DFT results

GeSi₂ [No. 164], uniaxially strained by +2.4% along [1-100], zero transverse strain; PET-MAD-S 1.6 (machine-learned potential) (remark: without LO-TO splitting); highest zone-center phonon 483 cm-1
ordered Mg₀.₅Zn₀.₅O [No. 156], +1.5% shear, axes [1-100] and [11-20]; rigid-ion Morse (force field) (remark: without LO-TO splitting); highest zone-center phonon 637 cm-1